First-principles data

C14 MgCo2 (P63/mmc) by DFT (r2SCAN) → largest atomic moment 1.89 μB, magnetisation 0.96 T, size of the spin polarisation at Fermi level 62 %, lead of parallel spins over the best other order 67 meV per magnetic atom
tetragonal Ta-Pt-In-Ga compound Ta2Pt2InGa (P-4m2, no. 115), temperature: 300 by hybrid DFT (HSE06) → lattice thermal conductivity in its best direction at 300 K by the Boltzmann equation in HSE06 18.66 W/(m K), mean lattice thermal conductivity with one isotope of each element at 300 K by the Boltzmann equation in HSE06 18.25 W/(m K), share of the heat-carrying phonons' scattering that is by four-phonon collisions at 300 K by the Boltzmann equation in HSE06 4.4 %, free path beyond which half of the heat is carried at 300 K by the Boltzmann equation in HSE06 69.2 nm, lattice thermal conductivity along a at 300 K by the Boltzmann equation in HSE06 18.66 W/(m K), lattice thermal conductivity along b at 300 K by the Boltzmann equation in HSE06 18.66 W/(m K)